formula; symmetry; case; method; remark; result; experimental value
ZnSc2; I4/mmm; -; HSE; doubtful: it includes the strain energy of another functional's geometry; formation energy from the elements -0.24 eV/atom; -
Ga2CuTi6; P-62m; -; GGA-PBEsol; -; "elastic modulus C33 192.1 GPa; elastic modulus C44 72.61 GPa; Voigt-Reuss-Hill Poisson ratio ν_VRH 0.292; longitudinal wave velocity of the polycrystalline aggregate 6.169 km s⁻¹; polycrystalline shear wave velocity 3.344 km s⁻¹; Debye temperature ΘD from the average sound velocity 443.7 K"; -
C3N2H4I; C2/m; two-dimensional (2D) nanosheet, 2 layers; MS1; -; electron effective mass m* 5.62 mₑ; -
Bi3SbS6; -; (110) slab, about 8 Å thick (on the ordered crystal's own axes), with Te for the outermost S; HSE; -; computed Eg 0.94 eV; -
ZrS3; P21/m; -; M05; -; "computed maximum gap around the Fermi energy 2.807 eV; computed highest occupied to lowest unoccupied eigenvalue gap 2.807 eV"; optical gap = 2.2 eV (ZrSe3 type, optical absorption)
Sc6Ge2PTe3; C2/m; (010) surface, 5.9 Å film; GGA-PBEsol; -; average DOS within approximately ±0.2 eV of the Fermi level 0.967 states/eV per atom; -
TaCaSr2O6; C2/m; -; r²SCAN; -; formation energy from the elements -3.06 eV/atom; -
Zn2Au2Ti(001) surface; Cmcm; 8.6 Å film; HSE; doubtful: it includes the strain energy of another functional's geometry; surface energy per unit area 1.30 J m⁻²; -
Ba4As2Se; Fd-3m; -; PET-OMat-S+D3(BJ) (machine-learned potential); -; "G_Hill 3.28 GPa; VRH Young's modulus 9.45 GPa; elastic modulus C11 26.81 GPa; elastic modulus C12 25.23 GPa; elastic modulus C44 7.58 GPa; highest Γ-point phonon frequency of the simulation cell 154.5 1/cm"; -
Al6Cu2NiPt; P3m1; In substituting for Al (In_{Al}) (site 6 of 6), 1 in 24; HSE; -; substitutional energy 0.72 eV; -
ordered Hf0.25Zr0.75P; P3m1; neutral P-site vacancy (V_{P}) (site 2 of 4), 32-atom cell, from the pure elements; AM05; doubtful: it includes the strain energy of another functional's geometry; formation enthalpy 3.86 eV; -
Cd3S2Te; P63mc; -; r2SCAN+rVV10; -; volume 28.0 Å3/atom; -
CrRbS2O8; P-3; H substituting for O (H_{O}) (4-fold site), 1 in 24; HSE; -; "computed maximum gap around the Fermi energy 3.555 eV; computed highest occupied to lowest unoccupied eigenvalue gap 0.000 eV; net spin magnetic moment per cell 10 Bohr magnetons; largest local spin magnetic moment μ_spin 3.160 Bohr magnetons"; -
Sn5SiGe6; P1; Pb substituting for Sn (Pb_{Sn}) (next to 3 Ge and 1 Sn), 1 in 10; HSE12s; -; average DOS within approximately ±0.4 eV of the Fermi level 0.057 states/eV per atom; -
ordered In0.875Ga0.125P0.875Sb0.125; Cm; neutral In-on-P antisite (In_{P}) (site 1 of 7), 32-atom cell, from the pure elements; DFT-LDA; doubtful: it includes the strain energy of another functional's geometry; formation enthalpy 1.75 eV; -
Ni3K2Se4; Fddd; -; r2SCAN+rVV10; doubtful: it includes the strain energy of another functional's geometry; formation energy from the elements -0.73 eV/atom; -
neodymium monotelluride (NdTe); -; (001) slab, about 10 Å thick, with Y for the outermost Nd; r²SCAN; -; magnetic moment 0.60 Bohr magnetons per atom; -
AlFeLa2O6(100) surface; I4/m; 5.4 Å film; GGA-PBEsol; not the ground state; EA 4.05 eV; -
ordered Mg0.8Zn0.2Rh; P4/mmm; -; GGA-PBEsol; -; bulk elastic modulus 137 GPa; -
CuPt2Ti(100) surface; I4/mmm; 5.8 Å film; DFT-LDA; -; average DOS within approximately ±0.2 eV of the Fermi level 1.264 states/eV per atom; -
magnesium acetylide (MgC2); P42/mnm; Mo substituting for Mg (Mo_{Mg}), 1 in 16; PBEsol+DMFT; -; "maximum long-time d-shell magnetic moment in the paramagnetic phase 1.715 Bohr magnetons; largest instantaneous d-shell magnetic moment 2.201 Bohr magnetons"; -
Pt5Fe; C2/m; Co substituting for Pt (Co_{Pt}) (site 2 of 3), 1 in 40; GGA-PBEsol; doubtful: the cells may be in different spin or electronic states, so their differences needn't come from the stated change; substitutional energy 0.36 eV; -
niobium disulfide (NbS2); -; As substituting for S (As_{S}) in a sheet, 1 in 24; r2SCAN+SOC; -; average DOS within approximately ±0.4 eV of the Fermi level 0.341 states/eV per atom; -
GaSc5N6; C2/m; -; HSEsol; -; computed Eg 1.41 eV; -
Ag3AsS4; Pmn21; Bi substituting for Ag (site 1 of 2), 1 in 12; r²SCAN; -; "avg. dopant–NN distance (4 neighbors) 2.773 Å; atomic volume change ΔΩ/Ω0 1.094 %"; -
SnSi15; P3m1; neutral Si vacancy (site 9 of 15), 64-atom cell, Si-rich; GGA-PBEsol; doubtful: the cells may differ in a second way, such as a distortion that only some of them made, so their differences needn't come from the stated change; formation enthalpy 3.09 eV; -
AuPdYMg; -; (110) slab, about 12 Å thick, with Cu for the outermost Au; GGA-PBEsol; -; average DOS within approximately ±0.2 eV of the Fermi level 0.604 states/eV per atom; -
Sc3In3Ga2N8; C2/m; neutral Ga-on-In antisite (site 1 of 2), 48-atom cell; r²SCAN; -; "mean outward NN displacement Δr around the defect -0.089 Å; greatest distance moved by any host atom 0.110 Å"; -
Ga2MgTe4; C2; -; HSE; -; electron effective mass m* 0.38 mₑ; -
Al2Au2MgBa; P-3m1; -; HSE; -; average DOS within approximately ±0.4 eV of the Fermi level 0.353 states/eV per atom; -
Pt2NiCoFe12; I4/mmm; -; r²SCAN; -; "average DOS within approximately ±0.4 eV of the Fermi level 0.603 states/eV per atom; spin polarisation near the Fermi level -57.94 %; largest local spin magnetic moment μ_spin 3.013 Bohr magnetons; mixing enthalpy with respect to P4/mmm Fe6CoPt and P4/mmm Fe6NiPt 2.510 meV atom⁻¹"; -
BaMg2As2; I4/mmm; (100) surface, 8.6 Å film; HSE; -; "average nearest-neighbor distance 2.712 Å; extent of the slab's atomic coordinates along the surface normal 6.987 Å; shortest nearest-neighbor distance 2.516 Å"; -